Simulation summary

formula	space group	system	theory	remark	result
PtS	P42/mmc	Sn substituting for S, 1 in 16	optB86b-vdW	doubtful: the moment doesn't fit the electron count, so bands are partly filled on this k-mesh	net spin moment of the cell 1.156 μB; largest spin moment on one atom 0.181 μB
Ru2Co5Ni3	P3m1	-	DFT-PBEsol	-	density of states within about 0.4 eV of the Fermi level 1.201 states/eV per atom; spin polarisation near the Fermi level -30.82 %; largest spin moment on one atom 1.750 μB
CoAg	P-6m2	Cd substituting for Ag (next to 9 Ag and 3 Co), 1 in 27	SOGGA	-	density of states within about 0.4 eV of the Fermi level 0.796 states/eV per atom; spin polarisation near the Fermi level -57.46 %; net spin moment of the cell 46.21 μB; largest spin moment on one atom 1.761 μB
Ba2GeO4	P21/m	-	DD-r2SCANH	-	calculated widest gap near the Fermi level 7.151 eV; calculated gap between filled and empty levels 7.151 eV
FePdP	P4/nmm	S substituting for P, 1 in 8	DFT-r2SCAN	-	density of states within about 0.4 eV of the Fermi level 0.851 states/eV per atom
Mo₂Si₅C₇	R3m	substitutional indium impurity at the molybdenum site (InMo) (site 2 of 2), x_In = 12.5%	DFT-r2SCAN	-	density of states within about 0.4 eV of the Fermi level 0.222 states/eV per atom
Ag6GeSO8	I41/amd	W substituting for Ag (5-fold site), 1 in 12	EV93	doubtful: the moment doesn't fit the electron count, so bands are partly filled on this k-mesh	net spin moment of the cell 1.151 μB; largest spin moment on one atom 0.687 μB
AgAl intermetallic	Fd3̄m	(001) face, t_film = 6.0 Å	r2SCAN+D4	-	calculated band gap 0.00 eV
zinc zirconium germanide Zn₂ZrGe₂	Cmcm	(001) face, t_film = 3.8 Å	DFT-HSE06	-	calculated band gap 0.00 eV
zinc cadmium tantalum nitride ZnCdTaN₃	C2/m	-	vdW-DF-C09	doubtful: it includes the strain energy of another functional's geometry	formation energy -0.68 eV/atom
Ti2NbCN2	I4/mmm	(110) surface, 8.6 Å film	DFT-r2SCAN	-	surface energy 1.46 J/m2
La2Zn5Al3	P-4m2	neutral La vacancy, 40-atom cell	DFT (LDA)	-	density of states within about 0.4 eV of the Fermi level 0.447 states/eV per atom